Computed values

dehydrated a-SiO₂ (1.4 free OH nm⁻², strained and exposed Si), MoO2Cl2 adsorbed on a full inhibitor layer of butanethiol (bound by BuSH → C4H9S* + H*; 0.7 per nm²), 1.45 nm² surface unit cell; transition-state theory on rev-vdW-DF2//r2SCAN+rVV10 (remark: not checked against measurements; one patch of a glass that a learned potential made; the slab has a lower form; with estimated vibrations); log10 of the rate constant of molecular desorption in s⁻¹ (250 °C): 12.7
amorphous Si₃N₄ surface with 4.3 NH₂ nm⁻² and 4.3 NH nm⁻², (cyclopentadienyl)tris(dimethylamido)hafnium adsorbed on a full inhibitor layer of butyltrihydroxysilane (bound by Si(nBu)(OH)3 + NH2* → SiC4H11O3* + NH3; 3.4 per nm²), 1.16 nm² surface unit cell; transition-state theory on r2SCAN+rVV10 (remark: not checked against measurements; one patch of a glass that a learned potential made; the slab has a lower form; with estimated vibrations); log10 of the rate constant of molecular desorption in s⁻¹ (150 °C): 11.8
Cu(111) (clean surface), tetrakis(dimethylamido)hafnium adsorbed on a full inhibitor layer of ethanol (bound by EtOH → C2H5O* + ½ H2; 4.7 per nm²), 1.48 nm² surface unit cell; transition-state theory on optB88-vdW//r2SCAN+rVV10 (remark: not checked against measurements; with estimated vibrations); log10 of the rate constant of molecular desorption in s⁻¹ (150 °C): 10.6; log10 of the rate constant of molecular desorption in s⁻¹ (250 °C): 12.3
amorphous HfO2 with 6.7 OH per nm², carrying the product of MoF6 → MoF5* + F* (with one of the surface's O pulled off it and onto the Mo in the product's settled form), H2 adsorbed, 1.19 nm² cell; transition-state theory on HSE06-D3(BJ)//r2SCAN+rVV10 (remark: not checked against measurements; one patch of a glass that a learned potential made; the precursor's own reaction is doubtful); log10 of the rate constant of molecular desorption in s⁻¹ (450 °C): 13.1
Ru(0001) (clean surface), tricarbonyl(trimethylenemethane)ruthenium adsorbed on a full inhibitor layer of ethanethiol (bound by EtSH → C2H5S* + ½ H2; 6.3 per nm²), less one molecule per cell,, 1.57 nm² surface unit cell; transition-state theory on r2SCAN+rVV10 (remark: not checked against measurements; with estimated vibrations); log10 of the rate constant of molecular desorption in s⁻¹ (150 °C): 12.7
amorphous Al₂O₃ with 7.2 OH/nm², H2 adsorbed on a full inhibitor layer of (diethylamino)trimethylsilane (bound by SiMe3(NEt2) + H* → SiC3H9* + C4H11N; 2.7 per nm²), 1.11 nm² surface unit cell; transition-state theory on HSE06-D3(BJ)//r2SCAN+rVV10 (remark: r2SCAN+rVV10 missed its lab check on layers' densities and losses; one patch of a glass that a learned potential made; the slab has a lower form); log10 of the rate constant of molecular desorption in s⁻¹ (250 °C): 13.0; log10 of the rate constant of molecular desorption in s⁻¹ (350 °C): 12.9; log10 of the rate constant of molecular desorption in s⁻¹ (450 °C): 12.9
bare TiN(100), (1-ethyl-1,4-cyclohexadiene)(ethylbenzene)ruthenium adsorbed on a full inhibitor layer of butylphosphonic acid (bound by BuPO3H2 → PC4H10O3* + ½ H2; 5.6 per nm²), less one molecule per cell,, 1.78 nm² cell; transition-state theory on optB88-vdW//r2SCAN+rVV10 (remark: not checked against measurements; its electronic state is in doubt; with estimated vibrations); log10 of the rate constant of molecular desorption in s⁻¹ (150 °C): 11.1; log10 of the rate constant of molecular desorption in s⁻¹ (250 °C): 12.7
hydroxylated monoclinic ZrO₂(1̄11) with 4.5 bridging OH nm⁻², full inhibitor layer of pyridine (bound by pyridine → pyridine*), surface cell area 1.33 nm², 3.8 molecules nm⁻²; transition-state theory on rev-vdW-DF2//r2SCAN+rVV10 (remark: r2SCAN+rVV10 missed its lab check on layers' densities and losses; this layer may not form); log10 of the rate constant of molecular desorption in s⁻¹ (150 °C): 7.8; log10 of the rate constant of molecular desorption in s⁻¹ (250 °C): 9.6; log10 of the rate constant of molecular desorption in s⁻¹ (350 °C): 10.8; log10 of the rate constant of molecular desorption in s⁻¹ (450 °C): 11.6
W(110) (clean surface), bis(tert-butylimido)bis(dimethylamido)molybdenum adsorbed on a full inhibitor layer of acetic acid (bound by AcOH → C2H3O2* + ½ H2; 7.4 per nm²), 1.48 nm² surface unit cell; transition-state theory on r2SCAN+rVV10 (remark: not checked against measurements; with estimated vibrations); log10 of the rate constant of molecular desorption in s⁻¹ (150 °C): 12.8
amorphous Ta₂O₅ with 4.7 OH/nm², H2 adsorbed on a full inhibitor layer of (dimethylamino)trimethylsilane (bound by SiMe3(NMe2) + H* → SiC3H9* + C2H7N; 3.9 per nm²), 1.27 nm² surface unit cell; transition-state theory on rev-vdW-DF2//r2SCAN+rVV10 (remark: r2SCAN+rVV10 missed its lab check on layers' densities and losses; one patch of a glass that a learned potential made; the slab has a lower form); log10 of the rate constant of molecular desorption in s⁻¹ (150 °C): 12.4; log10 of the rate constant of molecular desorption in s⁻¹ (250 °C): 12.4; log10 of the rate constant of molecular desorption in s⁻¹ (350 °C): 12.4; log10 of the rate constant of molecular desorption in s⁻¹ (450 °C): 12.3
Co native oxide surface model: wurtzite CoO(0001), 5.7 OH/nm², all bridging, tetrakis(dimethylamido)hafnium adsorbed on a full inhibitor layer of butanethiol (bound by BuSH + OH* → C4H9S* + H2O; 5.7 per nm²), less one molecule per cell,, 1.40 nm² surface unit cell; transition-state theory on optB88-vdW//r2SCAN+rVV10 (remark: not checked against measurements; this method nearly closes the oxide's gap; with estimated vibrations); log10 of the rate constant of molecular desorption in s⁻¹ (150 °C): 11.3; log10 of the rate constant of molecular desorption in s⁻¹ (250 °C): 12.8
Mo(110) (clean surface), H2 adsorbed on a full inhibitor layer of benzenethiol (bound by PhSH → C6H5* + S* + ½ H2; 2.0 per nm²), 1.54 nm² surface unit cell; transition-state theory on rev-vdW-DF2//r2SCAN+rVV10 (remark: r2SCAN+rVV10 missed its lab check on layers' densities and losses); log10 of the rate constant of molecular desorption in s⁻¹ (150 °C): 12.9; log10 of the rate constant of molecular desorption in s⁻¹ (250 °C): 12.9; log10 of the rate constant of molecular desorption in s⁻¹ (350 °C): 12.8; log10 of the rate constant of molecular desorption in s⁻¹ (450 °C): 12.8
Si(100)-(2×1) with two H per dimer, one on each dimer atom, tricarbonyl(trimethylenemethane)ruthenium adsorbed on a full inhibitor layer of butylphosphonic acid (bound by BuPO3H2 + H* → PC4H10O3* + H2; 5.1 per nm²), 1.18 nm² surface unit cell; transition-state theory on r2SCAN+rVV10 (remark: not checked against measurements; with estimated vibrations); log10 of the rate constant of molecular desorption in s⁻¹ (150 °C): 12.2